Relaxed structures from a DFT study of interstitial F at the C core of the Lomer edge dislocation in SiC (F-43m)

They can include metastable forms and reference structures, such as a clean host or a free molecule. Learned potentials proposed many of the starting structures, and made any amorphous part.

The defect in the dipole's cell (C280FSi280, charge +1), relaxed in r2SCAN:
561
Lattice="15.3561 -15.482 -1.5404 15.3562 15.482 1.5401 0 0 12.3218" pbc="T T T"
Si 15.328 -13.797 0.001
C 16.984 -12.702 0
C 13.94 -12.622 0.003
Si 15.773 -9.351 0.016
Si 18.844 -9.419 0.008
Si 12.739 -9.301 0.005
Si 9.748 -9.228 -0.009
C 17.333 -8.273 0.01
C 20.441 -8.346 0.005
C 8.203 -8.213 -0.007
C 11.27 -8.201 0
C 14.281 -8.247 0.004
Si 6.646 -5.165 -0.002
Si 9.72 -5.158 -0.002
Si 12.729 -5.064 -0.001
Si 15.728 -4.978 0
Si 18.816 -4.942 0.001
Si 21.943 -4.909 0.012
Si 25.09 -4.928 0.016
C 8.18 -4.174 -0.002
C 5.17 -4.058 -0.002
C 11.189 -4.054 -0.002
C 14.159 -3.9 -0.001
C 17.212 -3.855 0
C 20.333 -3.795 0.002
C 26.708 -3.846 0.024
C 23.505 -3.747 0.024
Si 7.031 -1.039 0
Si 9.331 -1.038 -0.001
Si 4.17 -0.671 -0.001
Si 12.196 -0.677 0
Si 1.116 -0.563 -0.006
Si 15.25 -0.583 -0.001
Si 18.356 -0.518 0
Si 28.73 -0.53 -0.01
Si 21.55 -0.375 0
Si 25.507 -0.402 -0.008
C 15.074 -14.894 1.54
Si 17.135 -11.61 1.54
Si 14.092 -11.539 1.54
C 15.68 -10.462 1.54
C 18.769 -10.547 1.54
C 12.685 -10.364 1.54
Si 8.197 -7.197 1.539
Si 11.268 -7.179 1.539
Si 14.286 -7.177 1.54
Si 17.337 -7.164 1.54
Si 20.437 -7.202 1.543
Si 23.538 -7.23 1.545
C 6.647 -6.186 1.539
C 9.73 -6.173 1.539
C 12.772 -6.109 1.539
C 15.789 -6.068 1.54
C 18.876 -6.06 1.541
C 21.984 -6.051 1.547
Si 8.183 -3.173 1.54
Si 5.247 -3.016 1.54
Si 11.12 -3.013 1.539
Si 14.038 -2.817 1.54
Si 17.095 -2.755 1.54
Si 20.254 -2.671 1.54
Si 26.829 -2.69 1.543
Si 23.527 -2.562 1.543
C 6.766 -2.047 1.54
C 9.598 -2.047 1.539
C 3.925 -1.755 1.539
C 12.443 -1.757 1.54
C 15.465 -1.669 1.54
C 18.563 -1.613 1.54
C 28.534 -1.621 1.535
C 21.776 -1.49 1.54
C 25.327 -1.5 1.539
Si 6.235 1.436 1.54
Si 10.143 1.431 1.54
Si 3.054 1.609 1.54
Si 13.332 1.593 1.54
Si 16.425 1.657 1.54
Si 19.45 1.751 1.54
Si 27.681 1.761 1.528
Si 22.27 2.073 1.539
Si 24.854 2.069 1.541
C 8.187 2.404 1.54
C 11.6 2.649 1.54
C 4.783 2.66 1.54
C 14.771 2.75 1.54
C 17.827 2.822 1.54
C 20.717 3.037 1.539
C 26.408 3.033 1.533
C 23.565 3.304 1.537
Si 6.624 5.94 1.543
Si 9.754 5.93 1.541
Si 12.909 6.026 1.54
Si 15.992 6.075 1.54
Si 19.004 6.154 1.539
Si 22.018 6.259 1.535
C 8.187 7.096 1.543
C 11.3 7.112 1.542
C 14.422 7.166 1.54
C 17.462 7.21 1.539
C 20.473 7.263 1.536
Si 18.988 10.414 1.535
Si 12.898 10.505 1.546
Si 15.993 10.487 1.538
C 14.497 11.611 1.54
C 17.549 11.587 1.53
Si 15.327 -13.797 3.079
C 16.984 -12.702 3.079
C 13.94 -12.622 3.076
Si 15.773 -9.351 3.063
Si 18.843 -9.421 3.072
Si 12.74 -9.301 3.075
Si 9.749 -9.227 3.088
C 17.334 -8.273 3.07
C 20.44 -8.349 3.076
C 8.204 -8.213 3.086
C 11.27 -8.201 3.079
C 14.281 -8.247 3.076
Si 6.651 -5.167 3.08
Si 9.723 -5.159 3.08
Si 12.731 -5.064 3.08
Si 15.731 -4.978 3.08
Si 18.823 -4.94 3.08
Si 21.961 -4.893 3.08
Si 25.118 -4.903 3.08
C 8.184 -4.175 3.08
C 5.178 -4.061 3.08
C 11.192 -4.055 3.08
C 14.162 -3.9 3.08
C 17.217 -3.854 3.08
C 20.344 -3.791 3.08
C 26.75 -3.81 3.08
C 23.544 -3.709 3.08
Si 7.035 -1.038 3.08
Si 9.334 -1.039 3.08
Si 4.176 -0.673 3.08
Si 12.198 -0.677 3.08
Si 1.129 -0.574 3.08
Si 15.252 -0.583 3.08
Si 18.359 -0.519 3.08
Si 28.747 -0.519 3.08
Si 21.557 -0.373 3.08
Si 25.553 -0.375 3.08
C 5.894 0.378 3.08
C 10.478 0.375 3.08
C 2.799 0.523 3.08
C 13.58 0.512 3.08
C 16.671 0.572 3.08
C 19.772 0.665 3.08
C 27.347 0.67 3.08
C 22.74 1.055 3.08
C 24.378 1.053 3.08
Si 8.188 3.569 3.08
Si 4.911 3.766 3.08
Si 11.473 3.751 3.08
Si 14.617 3.841 3.08
Si 17.669 3.91 3.08
Si 20.622 4.09 3.08
Si 26.498 4.093 3.08
Si 23.56 4.273 3.08
C 6.598 4.778 3.08
C 9.781 4.77 3.08
C 12.978 4.911 3.08
C 16.077 4.984 3.08
C 19.066 5.099 3.08
C 22.029 5.256 3.08
C 25.09 5.254 3.08
Si 11.296 8.255 3.083
Si 14.412 8.275 3.081
Si 17.449 8.28 3.079
Si 20.465 8.288 3.078
C 9.735 9.416 3.089
C 12.863 9.388 3.083
C 15.944 9.394 3.079
C 18.955 9.362 3.077
Si 14.638 12.716 3.08
Si 17.686 12.666 3.077
C 16.261 13.821 3.074
C 15.082 -14.863 4.644
Si 17.173 -11.571 4.594
Si 14.143 -11.465 4.568
C 18.793 -10.529 4.608
C 12.692 -10.354 4.613
C 15.72 -10.422 4.591
Si 8.196 -7.191 4.623
Si 11.273 -7.18 4.621
Si 14.29 -7.181 4.617
Si 17.336 -7.172 4.614
Si 20.436 -7.205 4.614
C 6.646 -6.182 4.622
C 9.734 -6.174 4.621
C 12.777 -6.111 4.62
C 15.791 -6.071 4.618
C 18.875 -6.065 4.617
C 21.984 -6.053 4.612
Si 8.183 -3.173 4.62
Si 5.247 -3.016 4.62
Si 11.12 -3.013 4.621
Si 14.038 -2.817 4.62
Si 17.095 -2.756 4.62
Si 20.254 -2.671 4.62
Si 26.829 -2.69 4.617
Si 23.527 -2.562 4.617
C 6.766 -2.047 4.62
C 9.599 -2.047 4.621
C 3.925 -1.755 4.621
C 12.443 -1.757 4.62
C 15.465 -1.669 4.62
C 18.563 -1.613 4.62
C 28.534 -1.621 4.625
C 21.776 -1.491 4.62
C 25.327 -1.5 4.62
Si 6.235 1.435 4.62
Si 10.143 1.431 4.62
Si 3.054 1.609 4.62
Si 13.333 1.593 4.62
Si 16.426 1.657 4.62
Si 19.45 1.751 4.62
Si 27.681 1.761 4.631
Si 22.27 2.073 4.62
Si 24.854 2.069 4.619
C 8.187 2.403 4.62
C 11.6 2.649 4.62
C 4.783 2.66 4.62
C 14.771 2.75 4.62
C 17.827 2.822 4.62
C 20.717 3.037 4.621
C 26.408 3.033 4.626
C 23.565 3.305 4.623
Si 6.624 5.938 4.619
Si 9.755 5.928 4.62
Si 12.911 6.025 4.62
Si 15.994 6.075 4.62
Si 19.004 6.155 4.62
Si 22.017 6.26 4.624
C 8.188 7.092 4.62
C 11.303 7.11 4.62
C 14.424 7.166 4.62
C 17.463 7.211 4.62
C 20.473 7.265 4.623
Si 18.997 10.409 4.62
Si 12.915 10.517 4.62
Si 16.003 10.487 4.62
C 14.518 11.614 4.62
C 17.564 11.578 4.62
Si 15.451 -13.65 6.105
C 17.064 -12.635 6.136
C 14.075 -12.472 6.091
Si 15.783 -9.352 6.148
Si 21.942 -4.911 6.148
Si 25.09 -4.929 6.144
C 26.708 -3.846 6.136
C 23.505 -3.748 6.136
Si 18.851 -9.418 6.154
Si 12.753 -9.303 6.157
Si 9.754 -9.222 6.166
C 17.34 -8.275 6.155
C 20.445 -8.346 6.156
C 8.206 -8.21 6.163
C 11.28 -8.203 6.161
C 14.29 -8.249 6.158
Si 6.646 -5.162 6.162
Si 9.722 -5.157 6.161
Si 12.731 -5.065 6.161
Si 15.729 -4.981 6.16
Si 18.816 -4.946 6.158
C 8.181 -4.174 6.162
C 5.17 -4.057 6.162
C 11.192 -4.054 6.161
C 14.161 -3.901 6.16
C 17.213 -3.856 6.16
C 20.333 -3.797 6.158
Si 7.031 -1.038 6.16
Si 9.331 -1.038 6.161
Si 4.17 -0.671 6.161
Si 12.196 -0.677 6.16
Si 1.116 -0.563 6.166
Si 15.251 -0.583 6.16
Si 18.356 -0.519 6.16
Si 28.73 -0.53 6.17
Si 21.55 -0.376 6.159
Si 25.507 -0.402 6.167
C 5.892 0.379 6.161
C 10.477 0.375 6.161
C 2.799 0.529 6.165
C 13.579 0.512 6.16
C 16.67 0.572 6.16
C 19.771 0.664 6.161
C 27.379 0.682 6.209
C 24.375 1.043 6.156
C 22.74 1.051 6.163
Si 8.192 3.569 6.16
Si 4.922 3.771 6.157
Si 11.474 3.751 6.16
Si 14.618 3.842 6.16
Si 17.671 3.91 6.16
Si 20.626 4.09 6.16
Si 26.529 4.059 6.182
Si 23.576 4.261 6.17
C 6.605 4.78 6.159
C 9.783 4.771 6.16
C 12.979 4.91 6.16
C 16.078 4.984 6.16
C 19.069 5.099 6.16
C 22.041 5.247 6.167
C 25.113 5.232 6.178
Si 8.182 8.252 6.154
Si 11.296 8.255 6.157
Si 14.412 8.275 6.16
Si 17.45 8.28 6.162
Si 20.465 8.29 6.164
C 9.735 9.416 6.151
C 12.864 9.388 6.157
C 15.944 9.394 6.162
C 18.954 9.363 6.164
Si 14.638 12.716 6.16
Si 17.686 12.666 6.163
C 16.261 13.821 6.166
C 15.084 -14.563 7.701
Si 17.189 -11.568 7.7
Si 14.168 -11.465 7.701
C 18.803 -10.526 7.7
C 12.71 -10.357 7.701
C 15.734 -10.423 7.7
Si 8.195 -7.189 7.701
Si 11.275 -7.18 7.701
Si 14.292 -7.183 7.701
Si 17.335 -7.174 7.7
Si 20.434 -7.206 7.699
Si 23.532 -7.232 7.697
C 6.644 -6.181 7.701
C 9.734 -6.174 7.701
C 12.778 -6.112 7.701
C 15.791 -6.072 7.7
C 18.871 -6.067 7.7
C 21.978 -6.053 7.696
Si 8.174 -3.171 7.701
Si 5.229 -3.01 7.703
Si 11.115 -3.012 7.701
Si 14.034 -2.818 7.701
Si 17.087 -2.758 7.7
Si 26.724 -2.777 7.672
Si 20.233 -2.678 7.699
Si 23.449 -2.629 7.666
C 6.753 -2.045 7.7
C 9.591 -2.046 7.702
C 3.897 -1.75 7.703
C 12.438 -1.756 7.701
C 15.46 -1.669 7.701
C 28.388 -1.711 7.672
C 18.552 -1.615 7.7
C 25.157 -1.613 7.657
C 21.75 -1.503 7.697
Si 6.241 1.436 7.701
Si 10.142 1.432 7.701
Si 3.078 1.626 7.695
Si 13.332 1.593 7.7
Si 16.426 1.657 7.7
Si 19.454 1.752 7.699
Si 27.984 1.833 7.681
Si 24.893 2.015 7.708
Si 22.279 2.078 7.697
C 8.191 2.403 7.701
C 11.601 2.649 7.701
C 4.799 2.666 7.7
C 14.772 2.75 7.701
C 17.831 2.821 7.7
C 20.726 3.038 7.699
C 23.612 3.277 7.71
Si 6.629 5.941 7.698
Si 9.756 5.93 7.699
Si 12.91 6.026 7.7
Si 15.994 6.075 7.701
Si 19.006 6.154 7.701
Si 22.022 6.26 7.704
C 8.19 7.096 7.697
C 11.301 7.112 7.699
C 14.423 7.166 7.7
C 17.464 7.209 7.701
C 20.475 7.263 7.703
Si 18.988 10.416 7.706
Si 12.898 10.505 7.695
Si 15.993 10.488 7.703
C 14.497 11.612 7.7
C 17.548 11.588 7.71
C 26.501 2.934 7.759
Si 18.851 -9.418 9.246
Si 12.753 -9.303 9.244
Si 9.753 -9.222 9.235
C 17.339 -8.275 9.246
C 20.444 -8.346 9.243
C 8.206 -8.21 9.238
C 11.279 -8.203 9.241
C 14.29 -8.249 9.243
Si 6.643 -5.162 9.241
Si 9.72 -5.157 9.241
Si 12.729 -5.065 9.241
Si 15.727 -4.981 9.241
Si 18.811 -4.947 9.241
Si 21.935 -4.912 9.241
Si 25.073 -4.933 9.241
C 8.178 -4.174 9.241
C 5.165 -4.057 9.241
C 11.19 -4.054 9.241
C 14.159 -3.901 9.241
C 17.209 -3.856 9.241
C 20.325 -3.798 9.241
C 26.691 -3.847 9.241
C 23.493 -3.742 9.241
Si 7.018 -1.036 9.241
Si 9.324 -1.035 9.241
Si 28.329 -0.793 9.241
Si 4.132 -0.663 9.241
Si 12.193 -0.676 9.241
Si 25.063 -0.677 9.241
Si 15.246 -0.583 9.241
Si 0.999 -0.498 9.241
Si 18.345 -0.519 9.241
Si 21.514 -0.379 9.241
F 26.664 -0.083 9.241
C 5.874 0.381 9.241
C 10.473 0.375 9.241
C 13.576 0.513 9.241
C 2.75 0.55 9.241
C 16.665 0.572 9.241
C 19.758 0.662 9.241
C 28.833 0.899 9.241
C 24.305 0.977 9.241
C 22.686 1.061 9.241
Si 8.195 3.57 9.241
Si 4.931 3.773 9.241
Si 11.475 3.752 9.241
Si 14.618 3.842 9.241
Si 17.673 3.909 9.241
Si 20.631 4.089 9.241
Si 26.54 4.072 9.241
Si 23.587 4.261 9.241
C 6.61 4.783 9.24
C 9.784 4.772 9.241
C 12.979 4.911 9.241
C 16.079 4.983 9.241
C 19.073 5.097 9.241
C 22.048 5.244 9.241
C 25.12 5.239 9.241
Si 11.289 8.253 9.239
Si 14.407 8.274 9.24
Si 17.447 8.279 9.241
Si 20.463 8.29 9.242
C 9.725 9.415 9.235
C 12.854 9.387 9.239
C 15.939 9.392 9.241
C 18.952 9.362 9.242
Si 14.584 12.697 9.245
Si 15.451 -13.65 9.296
C 17.064 -12.635 9.266
C 14.075 -12.471 9.31
Si 15.783 -9.352 9.253
Si 17.647 12.684 9.253
C 16.191 13.843 9.258
C 26.501 2.934 10.722
C 15.082 -14.863 10.757
Si 17.174 -11.571 10.807
Si 14.143 -11.465 10.833
C 18.794 -10.527 10.793
C 12.692 -10.354 10.789
C 15.72 -10.421 10.81
Si 8.194 -7.191 10.778
Si 11.272 -7.18 10.781
Si 14.289 -7.181 10.784
Si 17.333 -7.172 10.787
Si 20.433 -7.205 10.785
Si 23.531 -7.232 10.785
C 6.643 -6.182 10.779
C 9.732 -6.174 10.78
C 12.775 -6.111 10.781
C 15.789 -6.071 10.783
C 18.871 -6.065 10.784
C 21.978 -6.052 10.786
Si 8.174 -3.171 10.781
Si 5.23 -3.011 10.78
Si 11.114 -3.012 10.78
Si 14.033 -2.817 10.781
Si 17.087 -2.757 10.781
Si 26.724 -2.777 10.809
Si 20.233 -2.677 10.782
Si 23.45 -2.628 10.816
C 6.753 -2.046 10.781
C 9.591 -2.046 10.779
C 3.898 -1.751 10.779
C 12.438 -1.756 10.781
C 15.459 -1.669 10.781
C 28.388 -1.711 10.81
C 18.552 -1.614 10.781
C 25.157 -1.613 10.824
C 21.75 -1.502 10.784
Si 6.241 1.436 10.781
Si 10.142 1.432 10.781
Si 3.079 1.626 10.787
Si 13.332 1.594 10.781
Si 16.426 1.657 10.781
Si 19.454 1.751 10.782
Si 27.984 1.833 10.8
Si 24.893 2.015 10.774
Si 22.279 2.078 10.784
C 8.191 2.403 10.781
C 11.6 2.649 10.781
C 4.8 2.667 10.781
C 14.772 2.751 10.781
C 17.831 2.821 10.781
C 20.726 3.038 10.783
C 23.612 3.276 10.771
Si 6.628 5.941 10.782
Si 9.754 5.93 10.781
Si 12.908 6.026 10.781
Si 15.993 6.074 10.781
Si 19.006 6.153 10.781
Si 22.021 6.26 10.778
C 8.188 7.097 10.782
C 11.299 7.113 10.781
C 14.421 7.166 10.781
C 17.462 7.209 10.781
C 20.475 7.263 10.779
Si 18.984 10.414 10.781
Si 12.886 10.499 10.781
Si 15.987 10.483 10.781
C 14.485 11.602 10.781
C 17.541 11.582 10.781
C 5.892 0.379 12.321
C 10.476 0.375 12.321
C 2.799 0.529 12.317
C 13.578 0.512 12.321
C 16.67 0.572 12.321
C 19.771 0.664 12.321
C 27.379 0.682 12.273
C 24.375 1.043 12.325
C 22.74 1.052 12.318
Si 8.192 3.57 12.322
Si 4.923 3.772 12.325
Si 11.473 3.752 12.322
Si 14.617 3.842 12.321
Si 17.67 3.909 12.321
Si 20.625 4.09 12.321
Si 26.529 4.059 12.299
Si 23.576 4.26 12.311
C 6.605 4.782 12.323
C 9.782 4.772 12.322
C 12.978 4.911 12.322
C 16.077 4.984 12.321
C 19.069 5.098 12.321
C 22.041 5.246 12.314
C 25.113 5.232 12.304
Si 11.288 8.253 12.324
Si 14.407 8.274 12.322
Si 17.446 8.278 12.321
Si 20.463 8.289 12.319
C 9.725 9.415 12.327
C 12.854 9.387 12.324
C 15.939 9.392 12.321
C 18.951 9.361 12.319
Si 14.584 12.697 12.317
Si 17.647 12.683 12.309
C 16.191 13.843 12.305
